First-principles data

Task: estimate the OFR2 result for InSe (space group I4/mmm) ((001) biaxial strain, ε_∥ = +1%, ε_⊥ = 0).
Answer: average DOS within approximately ±0.2 eV of the Fermi level 0.095 states/eV per atom, E(ε) − E(0) 1.807 meV atom⁻¹ and direction-averaged in-plane stress σ_ip (positive for tension) 1.305 GPa

Q: What does HSE give for Li2Sn3PbTe6 (space group C2/m) (remark: doubtful: it includes the strain energy of another functional's geometry)?
A: The E_f is -0.46 eV/atom.